Compound	Case	Method	Closest bonding distance of adsorbate As to surface Cu [angstrom]
AsEt3 adsorbed on bare Cu(111)	0.67 intact molecules per nm²	vdW-DF2	2.55